Computed values

## NiGaSn2O6 (nickel gallium tin oxide) [R3]
LDA results
density of states within about 0.4 eV of the Fermi energy: 0.264 states/eV per atom
spin polarization near the Fermi level: -78.10 %
highest spin magnetic moment among all atomic sites: 1.281 μB

## Ti3W3Al2 [R32], Ta substituting for W, 1 in 12
HSE results
density of states within about 0.4 eV of the Fermi energy: 0.672 states/eV per atom

## Zr5NbB4C [C2/m]
GGA-PBEsol results
density of states within about 0.4 eV of the Fermi energy: 0.442 states/eV per atom
Zr5NbC5–Zr5NbB5 mixing energy (C2/m endmembers as reference): 1.421 meV/atom

## delta-SnAu [P6_3/mmc], Si substituting for Au, 1 in 16
HSE results
density of states within about 0.4 eV of the Fermi energy: 0.315 states/eV per atom

## AlB2 (aluminum boride) [P6/mmm], Ir substituting for Al, 1 in 24
LDA results
density of states within about 0.4 eV of the Fermi energy: 0.140 states/eV per atom

## Y6SiAs2Se3 [C2/m], neutral missing As atom, 36-atom cell
r²SCAN+SOC results
density of states within about 0.4 eV of the Fermi energy: 0.313 states/eV per atom

## Fr2TaCl6 [Fm-3m], Br substituting for Cl, 1 in 24
HSE03 results
remark: doubtful: the cell isn't fully relaxed
density of states within about 0.4 eV of the Fermi energy: 0.707 states/eV per atom

## W4TeS7 [Pm]
rVV10 results
density of states within about 0.4 eV of the Fermi energy: 0.276 states/eV per atom
WTe2–WS2 mixing energy (Pmn21 endmembers as reference): -4.849 meV/atom

## CuInGa4O8 [F-43m], neutral In-on-Ga antisite, 28-atom cell
OFR2 results
density of states within about 0.4 eV of the Fermi energy: 0.394 states/eV per atom
spin polarization near the Fermi level: -14.11 %
M_tot per cell: 0.208 μB
highest spin magnetic moment among all atomic sites: 0.114 μB

## La2CuO4 (lanthanum copper oxide) [Cmce]
vdW-DF2 results
density of states within about 0.4 eV of the Fermi energy: 0.150 states/eV per atom

## La8AuZn2 [C2/m]
r²SCAN+D3(BJ) results
density of states within about 0.4 eV of the Fermi energy: 1.014 states/eV per atom

## Co2NiPtB4 (cobalt nickel platinum boride) [Cm]
rVV10 results
density of states within about 0.4 eV of the Fermi energy: 0.440 states/eV per atom

## HfZrAg2 [P4mm], Nb substituting for Zr, 25% Nb
GGA-PBEsol results
density of states within about 0.4 eV of the Fermi energy: 0.537 states/eV per atom

## Au [Fm-3m], Rh substituting for Au, 1 in 27
WC results
remark: doubtful
density of states within about 0.4 eV of the Fermi energy: 0.314 states/eV per atom

## UTl3 [Pm-3m], Y substituting for U, 1 in 8
r²SCAN+SOC results
density of states within about 0.4 eV of the Fermi energy: 0.610 states/eV per atom
M_tot per cell: 2.537 μB
highest spin magnetic moment among all atomic sites: 2.603 μB
magnitude of the largest atomic orbital magnetic moment: 1.631 μB

## Y3PdZn2 intermetallic [P4/mmm], neutral interstitial N, 24-atom cell
r²SCAN results
density of states within about 0.4 eV of the Fermi energy: 0.587 states/eV per atom